Relaxed structures from a DFT study of an O vacancy holding one H in amorphous In-Al-Zn oxide (In:Al:Zn = 3:1:2)

They can include metastable forms and reference structures, such as a clean host or a free molecule. Learned potentials proposed many of the starting structures, and made any amorphous part.

A periodic cell (Al11HIn33O87Zn22, charge +1), relaxed in r2SCAN:
154
Lattice="12.5392 0 0 0 12.5392 0 0 0 12.5392" pbc="T T T"
O 0.671 3.55 0.068
O 2.222 8.536 0.211
Zn 9.84 0.46 0.282
O 4.318 3.815 0.517
O 9.867 4.402 0.56
O 5.829 0.82 0.713
O 11.721 0.926 0.829
O 8.107 10.23 0.931
O 2.747 1.357 1.041
O 12.376 6.004 1.002
Zn 0.066 11.661 0.957
Zn 4.063 12.464 0.977
In 10.316 6.686 1.144
Zn 0.667 7.782 1.123
Zn 7.01 11.899 1.279
Zn 5.872 2.615 1.366
O 8.352 7.385 1.367
O 5.956 5.72 1.516
H 4.818 7.238 1.678
O 4.598 8.192 1.747
O 11.338 8.521 1.75
In 6.671 8.996 1.723
O 8.659 0.31 1.762
In 10.021 10.243 1.752
O 1.613 10.685 1.849
In 0.351 4.249 2.09
Al 9.673 3.861 2.203
Zn 2.729 9.002 2.283
In 4.178 4.866 2.457
O 6.04 10.825 2.643
O 8.274 2.961 2.672
O 11.215 3.176 2.673
O 11.509 11.548 2.671
O 2.222 3.817 2.796
O 9.636 5.513 2.911
In 7.494 6.072 2.873
In 11.61 1.174 2.962
O 1.37 7.748 3.013
In 3.003 1.889 3.134
O 5.057 3.011 3.137
O 3.71 12.391 3.069
Al 8.411 1.29 3.165
Zn 1.773 11.706 3.442
O 6.851 7.993 3.627
Zn 12.185 8.576 3.659
O 9.24 10.36 3.7
Al 4.753 11.162 3.743
O 0.985 0.938 3.755
O 3.81 9.648 3.927
O 0.121 5.258 4.091
O 9.841 0.922 4.173
O 7.031 1.05 4.234
In 2.147 5.967 4.153
Zn 10.899 6.011 4.272
Zn 4.975 8.006 4.354
Zn 10.553 11.478 4.463
O 7.244 4.97 4.568
O 10.658 7.861 4.674
In 6.467 3.062 4.799
In 8.655 8.767 4.81
O 0.379 9.777 5
Zn 7.26 11.951 5.204
O 3.159 1.99 5.301
O 3.057 7.467 5.319
In 2.342 9.464 5.486
O 5.152 11.516 5.461
O 2.167 11.659 5.576
O 11.788 2.28 5.684
In 0.627 0.707 5.905
Zn 8.66 4.929 5.874
O 7.445 10.122 5.9
In 12.485 4.191 6.023
O 2.04 4.573 5.956
O 8.478 7.088 6.101
O 11.408 12.062 6.087
O 5.037 4.064 6.188
O 10.606 5.276 6.154
O 5.607 7.833 6.241
In 9.874 1.436 6.283
Al 3.366 3.457 6.262
In 3.686 0.275 6.395
O 8.222 3.011 6.35
O 8.425 12.468 6.767
In 10.505 7.333 6.927
O 9.996 9.462 6.906
In 5.628 9.92 6.919
In 11.967 10.142 6.868
Zn 3.836 7.208 7.022
Al 7.064 7.324 7.09
O 12.45 8.038 7.336
O 3.587 9.364 7.284
O 5.2 1.117 7.458
O 1.552 0.942 7.78
Al 5.42 4.784 7.796
O 6.91 5.74 7.807
Zn 6.881 0.343 7.919
In 8.494 10.51 7.872
O 3.39 2.956 7.978
O 12.359 3.817 8.156
O 10.229 1.842 8.347
Zn 7.797 2.968 8.273
O 4.093 5.858 8.275
O 7.24 8.619 8.265
O 6.304 11.117 8.504
Al 4.767 2.163 8.815
O 0.224 10.596 8.77
In 1.545 2.889 8.925
Al 10.808 3.404 8.933
O 5.93 3.49 8.877
O 9.815 6.94 8.877
Al 3.354 9.554 9.028
Zn 8.267 5.832 9.227
O 7.801 1.29 9.314
O 9.145 4.074 9.259
In 0.421 8.111 9.319
O 3.133 11.264 9.348
O 2.449 8.169 9.522
In 1.308 12.258 9.548
O 9.405 11.456 9.552
Al 9.596 0.764 9.698
In 2.856 6.014 10.008
O 4.793 9.31 10.032
Zn 6.695 8.831 10.109
O 11.392 0.49 10.24
O 0.754 6.218 10.197
O 4.883 1.178 10.28
O 2.64 3.984 10.393
Al 10.061 7.775 10.392
O 11.423 8.843 10.45
In 5.002 11.52 10.428
In 11.353 10.914 10.5
O 1.515 1.559 10.599
O 11.246 3.499 10.653
O 8.618 8.687 10.829
O 7.556 5.654 11.059
In 6.838 1.271 11.298
O 9.168 1.557 11.366
In 8.881 3.788 11.434
O 4.306 6.427 11.409
O 6.895 11.696 11.357
Zn 8.468 10.562 11.526
In 12.214 1.863 11.614
In 12.152 5.192 11.552
O 10.429 6.529 11.573
O 0.686 11.36 11.564
In 5.728 5.022 12.019
In 4.215 8.449 12.004
In 2.689 2.831 12.14
Zn 7.793 7.284 12.068
O 6.282 8.517 12.132
O 6.929 3.211 12.16
O 4.029 10.904 12.294
O 10.317 11.116 12.341
Zn 2.146 10.489 12.399

A periodic cell (Al11HIn33O87Zn22, charge +1), relaxed in HSE06:
154
Lattice="12.5392 0 0 0 12.5392 0 0 0 12.5392" pbc="T T T"
O 0.664 3.563 0.07
O 2.237 8.532 0.215
Zn 9.843 0.459 0.28
O 4.292 3.843 0.517
O 9.852 4.409 0.544
O 5.836 0.814 0.697
O 11.721 0.94 0.826
O 8.118 10.225 0.947
Zn 0.058 11.666 0.941
O 2.775 1.373 1.032
O 12.365 6.003 1.001
Zn 4.071 12.467 0.968
In 10.317 6.702 1.142
Zn 0.666 7.777 1.135
Zn 5.813 2.611 1.334
Zn 7.026 11.907 1.294
O 8.348 7.365 1.359
O 5.939 5.713 1.542
H 4.843 7.22 1.697
In 6.68 8.99 1.718
O 8.666 0.32 1.774
O 4.611 8.169 1.762
O 11.329 8.523 1.758
In 10.028 10.244 1.755
O 1.613 10.694 1.845
In 0.359 4.269 2.094
Al 9.698 3.876 2.191
Zn 2.728 9.001 2.283
In 4.156 4.863 2.478
O 6.018 10.812 2.602
O 8.316 2.974 2.675
O 11.237 3.182 2.653
O 11.505 11.561 2.658
O 2.217 3.791 2.755
O 9.658 5.525 2.898
In 7.502 6.069 2.864
In 11.618 1.183 2.953
O 1.366 7.756 3.015
In 2.991 1.892 3.118
O 5.054 3.017 3.126
O 3.711 12.397 3.083
Al 8.436 1.312 3.169
Zn 1.772 11.719 3.438
O 6.876 7.992 3.615
Zn 12.196 8.588 3.687
O 9.267 10.338 3.703
Al 4.753 11.147 3.716
O 0.973 0.936 3.774
O 3.809 9.642 3.929
O 0.143 5.259 4.1
O 9.862 0.935 4.177
O 7.053 1.077 4.234
In 2.154 5.992 4.173
Zn 10.916 6.015 4.276
Zn 4.988 8.005 4.343
O 7.263 4.963 4.548
Zn 10.557 11.494 4.453
O 10.666 7.862 4.691
In 6.471 3.076 4.776
In 8.669 8.765 4.819
O 0.405 9.771 5.048
Zn 7.272 11.967 5.208
O 3.177 2.005 5.272
O 3.021 7.488 5.355
O 5.19 11.495 5.42
In 2.367 9.488 5.507
O 2.19 11.679 5.589
O 11.791 2.28 5.714
In 0.618 0.698 5.929
Zn 8.673 4.919 5.867
O 7.463 10.121 5.899
In 12.484 4.186 6.037
O 2.032 4.559 5.961
O 8.479 7.087 6.1
O 11.418 12.047 6.085
O 5.037 4.055 6.175
O 10.619 5.286 6.151
O 5.606 7.826 6.23
In 3.756 0.284 6.276
In 9.878 1.441 6.292
O 8.239 3.012 6.349
Al 3.364 3.455 6.26
O 8.426 12.473 6.768
In 10.495 7.331 6.94
O 9.996 9.459 6.918
In 5.657 9.906 6.915
In 11.959 10.136 6.889
Zn 3.837 7.216 7.036
Al 7.062 7.313 7.081
O 3.623 9.399 7.286
O 5.202 1.088 7.43
O 12.417 8.039 7.373
O 1.47 0.966 7.813
Al 5.418 4.771 7.784
O 6.903 5.736 7.807
Zn 6.88 0.321 7.945
In 8.504 10.516 7.863
O 3.382 2.929 7.966
O 12.353 3.821 8.172
O 7.226 8.612 8.249
Zn 7.809 2.966 8.272
O 4.09 5.838 8.267
O 10.221 1.844 8.357
O 6.313 11.09 8.501
Al 4.768 2.138 8.78
O 5.926 3.466 8.842
O 0.203 10.634 8.77
In 1.538 2.874 8.924
O 9.798 6.936 8.883
Al 10.808 3.395 8.954
Al 3.357 9.547 9.028
Zn 8.256 5.819 9.24
O 7.798 1.29 9.314
O 9.143 4.064 9.292
In 0.417 8.088 9.334
O 2.445 8.142 9.443
O 3.113 11.239 9.393
O 9.404 11.46 9.54
In 1.312 12.26 9.548
Al 9.583 0.768 9.711
In 2.862 5.996 10.001
Zn 6.683 8.84 10.093
O 4.777 9.298 10.053
O 4.899 1.149 10.239
O 0.772 6.232 10.247
O 11.351 0.501 10.284
O 2.623 3.975 10.384
Al 10.053 7.786 10.386
O 11.412 8.857 10.416
In 4.987 11.507 10.442
In 11.347 10.927 10.494
O 1.5 1.558 10.607
O 11.257 3.503 10.665
O 8.604 8.689 10.817
O 7.536 5.651 11.074
In 6.825 1.262 11.285
O 6.887 11.689 11.338
O 9.129 1.56 11.38
In 8.844 3.773 11.449
O 4.302 6.426 11.398
Zn 8.465 10.562 11.539
In 12.213 1.873 11.617
In 12.138 5.196 11.557
O 10.44 6.562 11.582
O 0.677 11.352 11.558
In 5.717 5.038 12.044
In 4.222 8.432 12.021
O 6.888 3.21 12.132
Zn 7.797 7.291 12.059
O 6.277 8.514 12.144
In 2.663 2.859 12.151
O 4.022 10.908 12.295
O 10.315 11.11 12.342
Zn 2.142 10.483 12.395

A periodic cell (Al11HIn33O87Zn22, charge +1), relaxed in r2SCAN:
154
Lattice="12.5392 0 0 0 12.5392 0 0 0 12.5392" pbc="T T T"
O 0.61 3.568 0.187
Zn 9.803 0.518 0.256
O 10.121 4.139 0.365
Zn 1.108 7.32 0.361
O 4.125 4.099 0.46
O 5.998 0.994 0.813
O 11.682 0.861 0.884
O 7.95 10.199 0.92
Zn 4.184 0.198 0.954
Zn 12.459 11.476 1.005
O 2.773 1.509 1.111
O 12.309 6.117 1.073
In 10.365 7.044 1.255
Zn 6.925 11.892 1.273
O 8.29 7.401 1.384
Zn 6.443 2.812 1.513
O 6.402 5.005 1.464
O 4.527 8.251 1.638
In 6.526 8.938 1.708
O 8.742 0.127 1.825
O 11.096 8.874 1.889
O 1.586 10.617 1.881
In 9.735 10.562 1.88
Al 9.805 3.847 2.051
H 2.954 6.967 2.092
Zn 2.841 9.136 2.131
In 0.398 4.361 2.162
O 2.039 7.195 2.344
O 8.402 2.84 2.379
In 4.443 4.913 2.444
O 11.293 3.219 2.733
O 9.729 5.511 2.741
O 6.123 10.819 2.742
In 7.566 6.015 2.849
O 11.497 11.519 2.814
O 2.292 3.992 2.929
In 11.683 1.2 2.989
Al 8.484 1.251 3.142
O 3.765 12.431 3.085
In 3.116 2.003 3.155
O 5.131 2.973 3.159
Zn 1.859 11.815 3.331
O 6.82 7.902 3.614
Zn 11.828 9.06 3.624
Al 4.763 11.14 3.737
O 1.049 0.982 3.774
O 3.801 9.633 3.921
O 9.031 10.564 3.904
O 0.147 5.377 4.134
O 7.125 1.041 4.228
O 9.901 0.977 4.178
Zn 10.886 6.078 4.226
In 2.243 5.779 4.251
Zn 4.894 7.85 4.268
O 7.371 4.809 4.487
O 10.516 7.916 4.61
Zn 10.501 11.546 4.598
In 8.541 8.724 4.773
In 6.439 2.988 4.893
Zn 7.423 11.781 5.02
O 0.362 9.6 5.058
O 3.184 1.978 5.318
O 2.961 7.44 5.279
O 5.198 11.472 5.439
In 2.36 9.493 5.465
O 2.165 11.659 5.59
O 11.79 2.266 5.692
In 0.647 0.7 5.93
Zn 8.665 4.902 5.883
In 12.446 4.2 6.001
O 2.03 4.497 6.003
O 7.422 10.022 5.966
O 10.589 5.312 6.088
O 8.431 7.045 6.125
O 5.028 4.024 6.225
O 5.529 7.771 6.211
O 11.475 12.008 6.157
In 3.778 0.232 6.287
In 9.854 1.45 6.299
Al 3.362 3.404 6.338
O 8.208 2.993 6.402
O 8.46 12.403 6.688
In 5.598 9.879 6.914
In 11.972 10.08 6.948
Zn 3.745 7.202 7.021
In 10.447 7.327 6.959
O 9.995 9.437 6.97
Al 6.988 7.285 7.075
O 3.565 9.391 7.265
O 5.234 1.126 7.398
O 12.378 7.972 7.476
Zn 6.911 0.302 7.821
Al 5.388 4.767 7.829
O 6.876 5.709 7.824
O 1.387 0.948 7.869
In 8.462 10.467 7.897
O 3.348 2.874 8.031
O 12.34 3.891 8.109
O 4.014 5.795 8.228
O 10.265 1.815 8.342
Zn 7.768 2.957 8.315
O 7.162 8.559 8.271
O 6.279 11.107 8.485
Al 4.764 2.107 8.794
In 1.456 2.842 8.945
Al 10.832 3.386 8.904
O 5.894 3.466 8.905
O 9.849 6.892 8.941
O 0.209 10.507 8.866
Al 3.291 9.503 9.022
O 9.176 4.056 9.248
Zn 8.264 5.822 9.204
O 2.413 8.009 9.237
O 7.806 1.242 9.26
O 3.024 11.194 9.413
In 0.389 8.145 9.458
O 9.403 11.445 9.539
In 1.229 12.249 9.612
Al 9.606 0.739 9.677
In 2.804 6.013 10.001
Zn 6.629 8.737 10.1
O 4.712 9.291 10.057
O 4.873 1.127 10.245
O 11.406 0.465 10.262
O 2.409 4.048 10.371
Al 10.022 7.778 10.438
In 4.953 11.487 10.41
O 11.404 3.436 10.564
O 11.386 8.83 10.589
In 11.291 10.898 10.571
O 1.523 1.553 10.684
O 8.589 8.713 10.781
O 0.789 6.487 10.868
O 7.569 5.62 11.026
O 4.402 6.393 11.226
In 6.811 1.226 11.255
O 9.158 1.542 11.324
In 8.834 3.759 11.382
O 6.843 11.681 11.373
Zn 8.396 10.526 11.541
In 12.219 1.826 11.689
In 11.909 5.114 11.71
O 10.267 6.588 11.718
O 0.613 11.354 11.655
In 5.719 4.944 11.925
O 6.91 3.171 11.983
In 4.282 8.315 12.034
Zn 7.861 7.224 12.061
O 6.325 8.421 12.056
In 2.614 2.956 12.172
O 4.046 11.187 12.337
O 2.263 8.684 12.352
Zn 2.228 10.664 12.377
O 10.218 11.148 12.38

A periodic cell (Al11HIn33O87Zn22, charge +1), relaxed in HSE06:
154
Lattice="12.5392 0 0 0 12.5392 0 0 0 12.5392" pbc="T T T"
O 0.604 3.586 0.193
Zn 9.815 0.51 0.253
Zn 1.126 7.296 0.348
O 10.094 4.166 0.356
O 4.09 4.165 0.472
O 6.01 1.004 0.804
Zn 4.191 0.237 0.947
O 11.691 0.879 0.877
O 7.977 10.18 0.924
Zn 12.447 11.485 0.982
O 2.795 1.559 1.119
O 12.299 6.113 1.075
Zn 6.937 11.886 1.244
In 10.367 7.048 1.256
O 8.297 7.374 1.374
Zn 6.452 2.813 1.515
O 6.398 5.002 1.473
O 4.545 8.23 1.646
In 6.539 8.927 1.693
O 8.744 0.126 1.828
O 11.072 8.859 1.936
O 1.584 10.641 1.864
In 9.741 10.559 1.892
Al 9.813 3.854 2.042
H 2.953 6.96 2.111
Zn 2.827 9.122 2.106
In 0.393 4.374 2.168
O 2.034 7.182 2.339
O 8.417 2.839 2.367
In 4.45 4.929 2.466
O 11.301 3.215 2.707
O 9.74 5.512 2.744
O 6.08 10.804 2.664
In 7.577 6.009 2.838
O 11.485 11.537 2.802
O 2.274 4.002 2.938
In 11.687 1.201 2.979
Al 8.496 1.256 3.139
O 3.766 12.448 3.12
In 3.116 2.031 3.151
O 5.131 2.987 3.161
Zn 1.862 11.831 3.319
O 6.851 7.898 3.595
Zn 11.826 9.035 3.667
Al 4.757 11.115 3.697
O 1.03 0.977 3.797
O 3.776 9.628 3.903
O 9.034 10.555 3.912
O 9.912 0.993 4.178
O 7.14 1.061 4.229
O 0.144 5.366 4.15
Zn 10.882 6.074 4.247
Zn 4.885 7.807 4.211
In 2.229 5.772 4.269
O 7.39 4.804 4.471
Zn 10.502 11.567 4.587
O 10.509 7.912 4.651
In 8.538 8.717 4.776
In 6.45 3.002 4.88
Zn 7.441 11.785 5.032
O 0.381 9.597 5.089
O 3.194 1.989 5.296
O 2.927 7.44 5.284
O 5.239 11.428 5.392
In 2.377 9.5 5.473
O 2.19 11.668 5.617
O 11.789 2.261 5.724
Zn 8.666 4.902 5.892
In 0.64 0.685 5.954
In 12.436 4.19 6.023
O 2.019 4.48 6.005
O 7.447 10.012 5.98
O 10.595 5.317 6.104
O 8.431 7.043 6.13
In 3.847 0.233 6.16
O 5.024 4.012 6.214
O 5.534 7.758 6.169
O 11.487 11.987 6.152
In 9.853 1.459 6.308
Al 3.358 3.397 6.337
O 8.217 2.993 6.401
O 8.467 12.41 6.691
In 5.622 9.852 6.911
Zn 3.763 7.195 6.997
In 10.437 7.329 6.979
O 10.004 9.434 7.023
In 11.97 10.074 6.963
Al 6.976 7.268 7.059
O 3.592 9.378 7.272
O 5.233 1.099 7.36
O 12.361 7.97 7.503
Zn 6.909 0.289 7.837
Al 5.383 4.753 7.816
O 6.872 5.694 7.813
O 1.3 0.969 7.905
In 8.468 10.475 7.898
O 3.338 2.849 8.021
O 12.334 3.886 8.126
O 4.013 5.786 8.213
Zn 7.778 2.955 8.317
O 7.12 8.535 8.258
O 10.247 1.819 8.354
O 6.303 11.081 8.475
Al 4.767 2.081 8.754
O 5.888 3.443 8.871
Al 10.83 3.378 8.927
O 9.831 6.889 8.947
O 0.205 10.532 8.863
In 1.454 2.84 8.953
Al 3.303 9.499 9.028
Zn 8.251 5.813 9.214
O 7.798 1.241 9.264
O 9.174 4.048 9.278
O 2.409 8.017 9.258
O 3.028 11.182 9.421
In 0.391 8.147 9.464
O 9.396 11.45 9.547
In 1.253 12.25 9.612
Al 9.588 0.747 9.696
In 2.813 6.012 9.986
Zn 6.619 8.737 10.092
O 4.707 9.298 10.085
O 4.895 1.101 10.201
O 11.362 0.484 10.303
O 2.401 4.058 10.365
Al 10.02 7.793 10.427
In 4.948 11.482 10.426
O 11.414 3.448 10.579
O 11.378 8.851 10.555
In 11.294 10.918 10.557
O 1.519 1.561 10.692
O 8.581 8.716 10.764
O 0.796 6.495 10.885
O 7.557 5.617 11.038
In 6.799 1.226 11.247
O 4.408 6.387 11.204
O 9.117 1.546 11.342
In 8.803 3.752 11.395
O 6.84 11.683 11.383
Zn 8.411 10.528 11.546
O 0.618 11.358 11.625
In 12.228 1.837 11.686
In 11.896 5.125 11.714
O 10.286 6.622 11.72
In 5.712 4.953 11.948
O 6.876 3.176 11.962
Zn 7.875 7.231 12.05
In 4.294 8.282 12.046
O 6.326 8.415 12.06
In 2.598 3.006 12.187
O 4.029 11.242 12.329
O 2.299 8.685 12.401
Zn 2.228 10.666 12.371
O 10.248 11.139 12.392

A periodic cell (Al11HIn33O87Zn22, charge +1), relaxed in r2SCAN:
154
Lattice="12.5392 0 0 0 12.5392 0 0 0 12.5392" pbc="T T T"
O 0.634 3.548 0.073
O 2.188 8.554 0.113
Zn 9.846 0.432 0.254
O 4.225 3.977 0.476
O 9.858 4.417 0.555
O 11.736 0.879 0.8
O 5.968 0.999 0.824
Zn 0.069 11.59 0.947
Zn 4.165 0.158 0.995
O 12.383 6.012 0.998
O 8.032 10.223 0.962
O 2.744 1.487 1.102
In 10.345 6.684 1.119
Zn 0.684 7.813 1.108
O 8.415 7.408 1.321
Zn 7.007 11.941 1.327
Zn 6.321 2.832 1.529
O 6.327 5.101 1.49
In 6.516 9.053 1.735
O 8.735 0.256 1.785
O 4.542 8.207 1.838
O 11.331 8.533 1.752
In 9.962 10.24 1.761
O 1.636 10.677 1.861
In 0.348 4.247 2.095
Al 9.658 3.836 2.177
Zn 2.781 9.027 2.289
In 4.315 4.989 2.389
O 8.242 2.905 2.614
O 11.201 3.152 2.642
O 11.51 11.521 2.655
In 7.543 6.119 2.767
O 6.105 10.895 2.77
In 11.631 1.147 2.918
O 2.253 4.007 2.862
O 9.573 5.451 2.952
O 1.376 7.743 2.986
O 3.762 12.489 3.086
Al 8.453 1.242 3.175
In 3.08 2.025 3.152
O 5.092 3.046 3.196
Zn 1.865 11.809 3.366
O 6.882 7.951 3.58
O 1.003 0.994 3.74
Zn 12.186 8.57 3.65
O 9.235 10.385 3.736
Al 4.751 11.228 3.791
O 3.804 9.722 3.986
O 0.069 5.243 4.102
In 2.097 5.952 4.136
Zn 4.858 7.945 4.122
O 9.884 0.93 4.176
O 7.071 0.989 4.232
Zn 10.849 5.987 4.286
Zn 10.625 11.439 4.455
O 7.124 4.968 4.575
O 10.635 7.844 4.658
In 8.638 8.739 4.769
In 6.377 2.879 4.91
H 6.379 5.414 5.012
O 0.337 9.756 5.029
Zn 7.3 11.855 5.154
O 3.197 2.02 5.316
O 2.997 7.467 5.268
In 2.318 9.487 5.482
O 5.155 11.562 5.511
O 2.168 11.683 5.553
O 11.796 2.266 5.724
In 0.642 0.698 5.883
O 7.433 10.053 5.902
In 12.47 4.185 6.033
O 2.025 4.585 5.96
Zn 8.624 4.915 6.038
O 8.449 7.044 6.069
O 5.589 7.77 6.112
O 11.415 12.058 6.099
O 5.04 4.108 6.179
O 10.575 5.255 6.177
In 9.907 1.349 6.292
O 8.138 3.011 6.326
Al 3.359 3.488 6.274
In 3.661 0.292 6.452
O 8.413 12.428 6.748
Zn 3.828 7.206 6.947
In 10.488 7.333 6.917
O 9.966 9.447 6.919
In 5.594 9.889 6.861
In 11.941 10.126 6.896
Al 7.02 7.324 7.042
O 12.42 8.024 7.349
O 3.595 9.333 7.284
O 5.245 1.187 7.41
O 6.928 5.699 7.713
O 1.607 0.919 7.766
Al 5.409 4.789 7.814
Zn 6.867 0.301 7.91
In 8.451 10.471 7.893
O 3.413 2.978 7.984
O 12.367 3.799 8.159
O 4.095 5.876 8.233
O 10.214 1.829 8.336
Zn 7.793 2.932 8.287
O 7.141 8.566 8.264
O 6.282 11.079 8.482
Al 4.791 2.17 8.814
O 0.22 10.583 8.78
In 1.554 2.86 8.916
Al 10.809 3.391 8.912
O 5.933 3.515 8.902
O 9.778 6.953 8.853
Al 3.367 9.523 9.045
O 9.15 4.083 9.192
Zn 8.246 5.84 9.191
O 7.796 1.26 9.303
In 0.407 8.122 9.329
O 3.137 11.248 9.314
O 2.435 8.123 9.428
O 9.403 11.442 9.537
In 1.316 12.233 9.567
Al 9.592 0.739 9.69
In 2.844 6.022 9.957
Zn 6.605 8.773 10.122
O 11.405 0.472 10.216
O 0.743 6.229 10.197
O 4.731 9.306 10.152
O 4.895 1.173 10.26
O 2.582 4.002 10.368
Al 10.025 7.772 10.376
O 11.387 8.837 10.438
In 11.342 10.901 10.511
In 4.977 11.507 10.463
O 1.517 1.549 10.602
O 11.22 3.497 10.645
O 8.57 8.683 10.797
O 7.567 5.669 11.009
In 6.839 1.261 11.313
O 9.198 1.542 11.349
O 4.383 6.373 11.284
In 8.932 3.804 11.383
O 6.876 11.703 11.39
In 12.158 5.193 11.539
O 10.424 6.516 11.542
In 12.208 1.85 11.601
Zn 8.416 10.528 11.553
O 0.695 11.313 11.57
In 5.749 4.931 11.918
O 6.996 3.207 12.032
In 2.671 2.905 12.15
Zn 7.791 7.272 12.061
In 4.209 8.241 12.18
O 6.261 8.46 12.164
O 10.27 11.075 12.336
O 4.036 11.166 12.347
Zn 2.243 10.539 12.421

A periodic cell (Al11HIn33O87Zn22, charge +1), relaxed in HSE06:
154
Lattice="12.5392 0 0 0 12.5392 0 0 0 12.5392" pbc="T T T"
O 0.634 3.554 0.075
O 2.209 8.549 0.132
Zn 9.853 0.426 0.248
O 4.188 4.05 0.482
O 9.846 4.421 0.532
O 11.74 0.889 0.788
O 5.988 0.992 0.823
Zn 0.06 11.591 0.926
Zn 4.173 0.178 0.988
O 12.375 5.999 0.999
O 8.035 10.231 0.98
O 2.775 1.529 1.099
In 10.352 6.694 1.11
Zn 0.686 7.799 1.121
O 8.43 7.397 1.311
Zn 7.028 11.954 1.381
Zn 6.349 2.825 1.536
O 6.325 5.109 1.503
In 6.52 9.06 1.74
O 8.752 0.279 1.799
O 4.554 8.22 1.845
O 11.331 8.526 1.757
In 9.973 10.224 1.754
O 1.629 10.688 1.853
In 0.356 4.253 2.1
Al 9.677 3.845 2.156
Zn 2.775 9.027 2.289
In 4.321 4.995 2.412
O 8.266 2.917 2.602
O 11.214 3.151 2.615
O 11.5 11.532 2.634
In 7.563 6.12 2.752
O 6.092 10.891 2.773
In 11.636 1.146 2.898
O 2.245 4.001 2.864
O 9.593 5.456 2.934
O 1.375 7.734 2.99
In 3.094 2.041 3.146
O 3.762 12.498 3.085
Al 8.48 1.265 3.185
O 5.106 3.05 3.189
Zn 1.869 11.825 3.355
O 6.905 7.944 3.564
O 0.985 0.993 3.75
Zn 12.193 8.562 3.677
O 9.269 10.342 3.721
Al 4.737 11.223 3.785
O 3.792 9.721 3.987
O 0.08 5.234 4.115
In 2.101 5.949 4.149
Zn 4.854 7.926 4.1
O 9.907 0.946 4.181
O 7.092 1.021 4.23
Zn 10.857 5.981 4.295
Zn 10.618 11.449 4.435
O 7.139 4.974 4.562
O 10.635 7.834 4.677
In 8.64 8.736 4.775
In 6.387 2.898 4.901
H 6.399 5.42 4.996
O 0.353 9.731 5.076
Zn 7.269 11.882 5.171
O 3.222 2.029 5.296
O 2.969 7.472 5.285
In 2.332 9.494 5.494
O 5.155 11.557 5.499
O 2.176 11.689 5.546
O 11.801 2.259 5.766
In 0.629 0.679 5.886
O 7.437 10.058 5.889
In 12.469 4.175 6.046
O 2.019 4.568 5.963
Zn 8.635 4.911 6.035
O 8.446 7.043 6.071
O 5.59 7.768 6.1
O 11.413 12.043 6.089
O 5.044 4.103 6.168
O 10.586 5.26 6.184
In 9.918 1.332 6.304
O 8.136 3.017 6.32
Al 3.362 3.486 6.268
In 3.663 0.303 6.414
O 8.404 12.438 6.745
In 5.607 9.879 6.849
Zn 3.833 7.209 6.947
In 10.474 7.334 6.928
O 9.959 9.446 6.925
In 11.927 10.117 6.911
Al 7.015 7.318 7.037
O 3.614 9.341 7.287
O 5.227 1.159 7.41
O 12.386 8.024 7.388
O 1.614 0.915 7.749
O 6.919 5.699 7.719
Al 5.407 4.78 7.805
Zn 6.855 0.286 7.937
In 8.45 10.479 7.877
O 3.414 2.973 7.975
O 12.368 3.783 8.175
O 4.089 5.862 8.224
O 10.2 1.827 8.342
Zn 7.801 2.932 8.282
O 7.131 8.559 8.251
O 6.295 11.051 8.464
Al 4.792 2.158 8.799
O 0.192 10.64 8.766
In 1.561 2.846 8.908
Al 10.81 3.375 8.932
O 5.931 3.501 8.878
O 9.763 6.949 8.859
Al 3.37 9.509 9.048
O 9.152 4.071 9.221
Zn 8.238 5.828 9.207
O 7.786 1.265 9.304
In 0.402 8.081 9.346
O 3.13 11.226 9.33
O 2.426 8.11 9.399
O 9.399 11.447 9.516
In 1.332 12.228 9.553
Al 9.569 0.741 9.702
In 2.857 6.005 9.954
Zn 6.595 8.789 10.108
O 4.903 1.159 10.242
O 0.767 6.222 10.239
O 4.718 9.301 10.17
O 11.353 0.487 10.259
O 2.586 3.988 10.361
Al 10.021 7.785 10.368
O 11.38 8.854 10.395
In 11.335 10.918 10.494
In 4.955 11.502 10.476
O 1.496 1.541 10.577
O 11.227 3.493 10.657
O 8.56 8.685 10.792
O 7.558 5.662 11.028
In 6.825 1.25 11.311
O 4.392 6.375 11.269
O 6.864 11.697 11.349
O 9.149 1.542 11.363
In 8.899 3.782 11.392
In 12.144 5.187 11.544
O 10.451 6.549 11.544
In 12.219 1.853 11.595
Zn 8.403 10.529 11.569
O 0.689 11.31 11.552
In 5.746 4.943 11.945
O 6.96 3.204 12.024
Zn 7.792 7.284 12.056
In 2.663 2.952 12.166
In 4.218 8.216 12.197
O 6.257 8.464 12.18
O 10.268 11.063 12.332
O 4.015 11.198 12.34
Zn 2.236 10.533 12.418
